Compound & Space group & Case & Functional & Calculated band gap [eV] \\
\hline
Cu6SnO8 & Fm-3m, no. 225 & at 6 GPa & GGA-PBEsol & 0.00 \\